Computed values

* Ge2SbSe3 [No. 11]: hybrid DFT (HSE06) (remark: doubtful: it includes the strain energy of another functional's geometry) ΔE_f -0.13 eV/atom
* BaYAgS2Se [Cmcm], neutral Ba interstitial, 36-atom cell: hybrid DFT (HSE06) calculated largest energy gap near the Fermi level 2.088 eV, calculated electronic gap between occupied and empty levels 0.000 eV
* Ca3ZnAl3Ge2 [No. 189]: r2SCAN+SOC DOS within ~0.2 eV of E_F 0.307 states/eV per atom
* (110)-oriented Al2GeSe surface [No. 122], 10.1 Å thin film: SOGGA valence band maximum below the vacuum level 4.94 eV
* Ba2RuO2Se2 [No. 12]: r2SCAN+D3(BJ)-ATM magnetic moment per atom 0.29 μB/atom
* (001)-oriented Ti6CrGa5 surface [No. 71], 18.0 Å thin film: SevenNet-0 (machine-learned potential) surface energy 1.43 J m⁻²
* H2I3 [No. 43], sulfur dopant on an iodine site (site 1 of 2), 1 of 18 replaced: rVV10 (remark: doubtful) ΔE_sub 0.87 eV
* ordered In0.5Al0.5As0.125P0.625Sb0.25 [No. 1]: mTASK hole effective mass m_h* harmonically averaged over directions 0.256 m_0
* (110)-oriented RuIr2Co surface [No. 123], 7.5 Å thin film: DFT (LDA) DOS within ~0.2 eV of E_F 1.380 states/eV per atom, spin polarisation in the vicinity of the Fermi level -10.65 %, largest atomic spin magnetic moment 1.135 μ_B
* YHf2N3 [No. 164]: DFT (PBEsol) DOS within ~0.2 eV of E_F 0.245 states/eV per atom, G_VRH 167.9 GPa, Young's modulus (Voigt–Reuss–Hill average) 409.4 GPa, c11 455.7 GPa, c12 122.6 GPa, c13 147.9 GPa
* Zr2WGe2 [No. 127], hafnium dopant on a zirconium site, 1 of 12 replaced: DFT (r2SCAN) unit-cell edge length a 6.812 Å, cell length c 3.820 Å, average nearest-neighbor distance at the 6-coordinate dopant site 2.777 Å, ΔV_atom/V_atom -0.229 %
* CoPdZrSi2 [No. 22]: hybrid DFT (HSE06) polycrystalline transverse sound velocity 3.713 km/s, θ_D from elastic constants 506.8 K
* (10-10)-oriented Ti4In3 surface [No. 176], 13.8 Å thin film: hybrid DFT (HSE06) (remark: doubtful: it includes the strain energy of another functional's geometry) surface energy 1.82 J m⁻²
* Sn4Si4C5Ge3 [No. 1], neutral missing silicon atom (site 1 of 4), 32-site supercell, all Δμ = 0 relative to the elemental phases: DFT (LDA) (remark: doubtful: it includes the strain energy of another functional's geometry) ΔE_f -0.48 eV
* Au3SnSb2 [No. 139], neutral missing gold atom (next to 2 Sb and 4 Sn), 30 atoms per supercell: DFT (r2SCAN) DOS within ~0.4 eV of E_F 0.472 states/eV per atom
* (100)-oriented ordered Cd0.5Hg0.5S surface [No. 33], 14.3 Å thin film: DFT (LDA) valence band maximum below the vacuum level 5.94 eV